First-principles data

crystal & space group & case & lab value & method & remark & me* [m_e] \\
\hline
triclinic C18H14O2S2 & P-1 & under an applied pressure of 4 GPa & - & PBEsol+D3(BJ) & doubtful & 0.92 \\
tetragonal AgAlMg2Te4 & I-42m & under biaxial strain of -0.5% in the (100) plane & - & r2SCAN & - & 0.17 \\
monoclinic C6H14O5 & C2 & under an applied pressure of 6 GPa & - & r²SCAN+D3(BJ) & doubtful & 2.71 \\
3R-gallium(II) selenide & - & uniaxial strain ∥ [11-20]: +0.5% & unstrained GaSe (hexagonal, P63/mmc): electron mass = 0.5 m_e (in the basal plane) & HLE17 & - & 0.18 \\
triclinic C10H6Te2 & P-1 & - & - & rVV10 & - & 1.60 \\
trigonal Al4Ga4Se7Te & P3m1 & (0001) in-plane biaxial strain of +1.5%, no out-of-plane cell relaxation & - & rev-vdW-DF2 & - & 0.13 \\
YGeTaO6 & P312 & -2% biaxial strain in the (0001) plane & - & LDA & - & 0.67 \\
CO2 & Pbcn & - & - & vdW-DF2 & - & 0.72 \\
rhombohedral Bi2Te3 & R-3m & +2.4% uniaxial strain along [0001] & unstrained Bi2Te3 (tetradymite, R-3m): electron mass = 0.58 m_e (density-of-states) & LDA & doubtful: the gap is so narrow that the bands may be inverted & 0.08 \\
triclinic Hg4Mg2SSe5 & P1 & - & - & vdW-DF & - & 0.04 \\
tetragonal GeO8SiZr2 & I-4m2 & - & - & PBEsol & doubtful: two programs disagree under PBEsol & 1.49 \\
rhombohedral O6PdSb2Sr & R3 & using the SrPdBi2O6 cell parameters & - & PBEsol & - & 1.11 \\
monoclinic Ga2S2Se3 & Cm & - & - & mBEEF & - & 0.27 \\
orthorhombic cadmium zirconate & Pnma & - & - & r2SCAN & - & 0.37 \\
rhombohedral CaHMgP & R-3m & under biaxial strain of +1% in the (0001) plane & - & HSE06 & - & 0.48 \\
MoW3Te8 & Imm2 & - & - & rev-vdW-DF2 & doubtful & 0.45 \\
Al7As4Sb3 & R3 & +0.8% uniaxial strain along [0001] & - & LAK & - & 0.35 \\
rhombohedral LiTe2Yb & R-3m & - & - & BEEF-vdW & - & 0.41 \\
triclinic Cl7IMo2O2 & P1 & under an applied pressure of 0.5 GPa & - & LDA & - & 1.32 \\
C28H26Si2 & P-1 & - & - & PBEsol+D3(BJ) & - & 4.20 \\
BaCF & C2/m & +1.5% shear strain between [100] and [010] & - & mBJ & doubtful & 1.13 \\
monoclinic Mg2N3Ta & C2/c & - & - & PBEsol & - & 0.57 \\
monoclinic AgAlMgSe3 & Cm & -3% strain along the [010] axis, no transverse cell relaxation & - & MS0 & - & 0.19 \\
monoclinic C22H18B2 & P21/c & under an applied pressure of 2 GPa & - & r²SCAN+D4 & - & 1.60 \\